A Ge atom (in Cl2Ge; bonded to 2 Cl, and to 2 O of the surface) of the adsorbed product of the step O-H* + O-GeCl3* → (O)2GeCl2* + HCl (earlier: GeCl4 binds at O-H and loses Cl as HCl) on amorphous SiO2 with 4.1 OH per nm² (coverage 0.69 per nm²) was studied in r2SCAN+rVV10 (remark: one small patch, and a learned potential made the glass; the surface is metastable, as it has a lower form; the product may have lower forms), where its shortest Ge–Cl bond length equals 2.10 Å, its longest Ge–Cl bond length equals 2.11 Å, its min. Ge-O bond length (to surface) equals 1.74 Å, its longest Ge–O bond length to the surface equals 1.75 Å and its vertical offset Δz from the highest non-H atom of the pre-adsorption surface equals 0.2 Å.